Computed values

F/NH-terminated amorphous Si3N4 (4.3 F nm⁻², 4.3 NH nm⁻²), methoxo(methyl)bis(methylcyclopentadienyl)hafnium adsorbed, 1.16 nm² cell by transition-state theory on ωB97M-V//r2SCAN+rVV10 (remark: not checked against measurements; one patch of a glass that a learned potential made; the slab has a lower form) => Arrhenius activation energy of molecular desorption (250 °C) 1.03 eV, log10 of the rate constant of molecular desorption in s⁻¹ (150 °C) 6.6, log10 of the rate constant of molecular desorption in s⁻¹ (250 °C) 9.0, log10 of the rate constant of molecular desorption in s⁻¹ (350 °C) 10.6, log10 of the rate constant of molecular desorption in s⁻¹ (450 °C) 11.7
a-HfO2 (6.7 OH/nm²), reaction Hf(NMe2)4 → HfC8H24N4(H)* (in which the surface's O-H bond parts, with what it took from the surface in brackets; Hf(NMe2)4 = tetrakis(dimethylamido)hafnium) at a full inhibitor layer of isopropanol (bound by iPrOH + OH* → C3H7O* + H2O; 5.0 per nm²), less one molecule per cell,, 1.19 nm² cell, gas at 10 Pa by transition-state theory on rev-vdW-DF2//r2SCAN+rVV10 (remark: not checked against measurements; one patch of a glass that a learned potential made; with estimated vibrations) => Arrhenius activation energy of the reaction from the adsorbed state (250 °C) 1.10 eV, log10 of the rate constant of the reaction from the adsorbed state in s⁻¹ (250 °C) -0.7, log10 of the forward rate per site in s⁻¹, ignoring the reverse reaction (250 °C) -13.1
a-SiO2 (4.1 OH/nm²), (tert-butylimido)tris(dimethylamido)tantalum adsorbed on a full inhibitor layer of (dimethylamino)trimethylsilane (bound by SiMe3(NMe2) + H* → SiC3H9* + C2H7N; 2.8 per nm²), less one molecule per cell,, 1.45 nm² cell by ωB97M-V//r2SCAN+rVV10 (remark: not checked against measurements; one patch of a glass that a learned potential made; the slab has a lower form) => molecular adsorption energy (negative if bound) -0.87 eV
Ru(0001) surface covered by disordered RuO2 with 3.8 OH/nm² (Ru native-oxide model), reaction HfCpCl3 → Hf(C5H5)Cl2* + Cl* (HfCpCl3 = trichloro(cyclopentadienyl)hafnium), 1.57 nm² cell, gas at 10 Pa by transition-state theory on r2SCAN+rVV10 (remark: this method missed its lab check on sticking probabilities; a structure isn't fully relaxed; an unconfirmed saddle; includes a change of the surface's moments; one patch of a glass that a learned potential made; the product can fall back, so it assumes a further step that takes 1 s; with estimated vibrations) => log10 of the net rate per site in s⁻¹, ignoring competing reactions (150 °C) 0.7, log10 of the net rate per site in s⁻¹, ignoring competing reactions (250 °C) 0.6, log10 of the net rate per site in s⁻¹, ignoring competing reactions (350 °C) 0.4, log10 of the net rate per site in s⁻¹, ignoring competing reactions (450 °C) 0.2
Cu (111), bare, reaction [C6H5N]H* + HfCp(OMe)3 → [C6H5N]Hf(C5H5)(OMe)2* + MeOH (HfCp(OMe)3 = (cyclopentadienyl)trimethoxohafnium) at a full inhibitor layer of aniline (bound by aniline → C6H6N* + ½ H2; 5.4 per nm²), less one molecule per cell,, 1.48 nm² cell by optB88-vdW//r2SCAN+rVV10 (remark: not checked against measurements) => transition-state energy (relative to the separated reactants) 2.09 eV, activation barrier (from the adsorbed state) 2.82 eV, reaction energy (from the separated reactants to the adsorbed products) 1.84 eV, reaction energy (from the separated reactants to the separated products) 2.57 eV
bare Ru(0001) versus amorphous TiO2 with 4.1 OH per nm², initial uptake of tris(acetylacetonato)ruthenium with no inhibitor, precursor at 10 Pa by transition-state theory on optB88-vdW//r2SCAN+rVV10 (no better than guessing on published processes) (remark: r2SCAN+rVV10 missed its lab check on sticking probabilities; first steps on ideal surfaces, not a film's selectivity; one patch of a glass that a learned potential made; this approach missed its lab check on selectivity; uptake on Ru(0001) may be too high; uptake on TiO2 may be too high) => log10 of the uptake rate on Ru(0001) over that on TiO2 (250 °C) 4.5, log10 of the uptake rate on Ru(0001) over that on TiO2 (350 °C) 5.1
Co (0001), bare, reaction C5H14NSi* + H2O → SiMe3(NMe2) + OH* at a full inhibitor layer of (dimethylamino)trimethylsilane (bound by SiMe3(NMe2) → SiC5H14N* + ½ H2; 2.0 per nm²), 1.47 nm² cell, gas at 10 Pa by transition-state theory on r2SCAN+rVV10 (remark: this method missed its lab check on layers' densities and losses) => log10 of the net rate per site in s⁻¹, ignoring competing reactions (150 °C) -1.8, log10 of the net rate per site in s⁻¹, ignoring competing reactions (250 °C) -1.2, log10 of the net rate per site in s⁻¹, ignoring competing reactions (350 °C) -0.7, log10 of the net rate per site in s⁻¹, ignoring competing reactions (450 °C) -0.3
amorphous Al2O3 with 7.2 OH per nm², reaction O-[C3H9Si]* + InMe3 → O-InMe2* + [C3H9Si]Me (InMe3 = trimethylindium) at a full inhibitor layer of (dimethylamino)trimethylsilane (bound by SiMe3(NMe2) + H* → SiC3H9* + C2H7N; 2.7 per nm²), less one molecule per cell,, 1.11 nm² cell, gas at 10 Pa by transition-state theory on optB88-vdW//r2SCAN+rVV10 (remark: not checked against measurements; one patch of a glass that a learned potential made; the slab has a lower form; with estimated vibrations) => log10 of the net rate per site in s⁻¹, ignoring competing reactions (150 °C) -25.1, log10 of the net rate per site in s⁻¹, ignoring competing reactions (250 °C) -20.5, log10 of the net rate per site in s⁻¹, ignoring competing reactions (350 °C) -17.6
model of the native oxide film on cobalt, wurtzite CoO(0001) with bridging OH at a surface density of 5.7 nm⁻², reaction C6H11O* + H* → C6H12O at a full inhibitor layer of 3-hexyne (bound by hexyne + H* → C6H11*; 2.8 per nm²), 1.40 nm² cell by transition-state theory on optB88-vdW//r2SCAN+rVV10 (remark: r2SCAN+rVV10 missed its lab check on layers' densities and losses; the saddle may be that of another motion; this method nearly closes the oxide's gap) => log10 of the net rate per site in s⁻¹, ignoring competing reactions (150 °C) -6.9, log10 of the net rate per site in s⁻¹, ignoring competing reactions (250 °C) -1.9, log10 of the net rate per site in s⁻¹, ignoring competing reactions (350 °C) 1.1, log10 of the net rate per site in s⁻¹, ignoring competing reactions (450 °C) 3.0
native oxide of molybdenum, modeled as amorphous MoO3 with 4.1 OH per nm², reaction O-H* + HfCl4 → O-HfCl3* + HCl at a full inhibitor layer of pyridine (bound by pyridine → C5H4N* + H*; 2.0 per nm²), 1.46 nm² cell, gas at 10 Pa by transition-state theory on rev-vdW-DF2//r2SCAN+rVV10 (remark: not checked against measurements; a structure isn't fully relaxed; from a constrained structure, not a true saddle; its electronic state is in doubt; one patch of a glass that a learned potential made; with estimated vibrations) => log10 of the net rate per site in s⁻¹, ignoring competing reactions (150 °C) 3.8, log10 of the net rate per site in s⁻¹, ignoring competing reactions (350 °C) 4.1
bare TiN(100), reaction [C8H17S]* + Ru(EtCp)2 → EtCp* + [C8H17S]Ru(EtCp) (Ru(EtCp)2 = bis(ethylcyclopentadienyl)ruthenium) at a full inhibitor layer of 1-octanethiol (bound by OctSH → C8H17S* + ½ H2; 5.6 per nm²), 1.78 nm² cell by r2SCAN+rVV10 (remark: not checked against measurements; from a constrained structure, not a true saddle; its electronic state is in doubt) => activation barrier (from the adsorbed state) 13.08 eV
bare (100) face of TiC, reaction C4H9S* → C4H9* + S* at a full inhibitor layer of butanethiol (bound by BuSH → C4H9S* + H*; 2.5 per nm²), 1.21 nm² cell by rev-vdW-DF2//r2SCAN+rVV10 (remark: r2SCAN+rVV10 missed its lab check on layers' densities and losses) => activation barrier 0.70 eV